r²SCAN run on CaBe2Ge2-type TbIr2Si2(201) finished: vacuum work function = 4.12 eV
r²SCAN run on Ag4 Ga2 Mg5(310) (Pbam) finished: vacuum work function = 3.89 eV
r²SCAN run on Bi1 Mn2 Rh3(10-14) (P-3m1) finished: vacuum work function = 4.39 eV
r²SCAN run on Ti4NbOs (C2/m), (010) surface finished: vacuum work function = 4.30 eV
r²SCAN run on Co1 Fe2(213) (P4/mmm) finished: vacuum work function = 4.17 eV
PBEsol run on B2 TiRe(111) finished: vacuum work function = 4.12 eV
r²SCAN run on SmNi2Si2 (I4/mmm), (112) surface, no spin finished: vacuum work function = 4.17 eV
r²SCAN run on Al2 Ge2 La1(01-11) (P-3m1) finished: vacuum work function = 3.33 eV
r²SCAN run on C2 Ti1 V2(01-18) (R-3m) finished: vacuum work function = 3.94 eV
r²SCAN+rVV10 run on Lu3Ru2In (Cmcm), (010) surface finished: vacuum work function = 4.11 eV
r²SCAN run on cubic Laves phase NaAu2(100) finished: vacuum work function = 3.86 eV
r²SCAN run on Zr2W3Os (R-3m), (02-21) surface finished: vacuum work function = 4.31 eV
r²SCAN run on Al1 Au2 Ni1(110) (P4mm), NSP calculation finished: vacuum work function = 4.86 eV
r²SCAN run on MnFeCo (P21/m), (10-1) surface finished: vacuum work function = 3.96 eV
r²SCAN run on Ge1 Si1 Zr1(130) (Cmcm) finished: vacuum work function = 4.19 eV
r²SCAN run on Ga2 Ge1 Sr5(112) (I4/mcm) finished: vacuum work function = 2.33 eV
r²SCAN run on Au1 Fe4 Pt3(100) (I4/mmm) finished: vacuum work function = 4.47 eV
r²SCAN run on Fe1 Ge1 Ir1 Ru1(101) (P4/nmm) finished: vacuum work function = 4.85 eV
PBEsol run on dinickel germanide(10-11) (P-62m), NSP calculation finished: vacuum work function = 4.69 eV
r²SCAN run on Sc2VRe3 (R-3m), (10-11) surface finished: vacuum work function = 2.98 eV
r²SCAN run on Cu2 Pt1 Se4 Si1(110) (I-42m) finished: vacuum work function = 5.47 eV
r²SCAN run on B1 C1 Na1(0001) (P-6m2) finished: vacuum work function = 2.99 eV
r²SCAN run on Li2 Nb1 O3(105) (Immm) finished: vacuum work function = 2.30 eV
r²SCAN run on Ge1 La4 N2(010) (Cmcm) finished: vacuum work function = 2.51 eV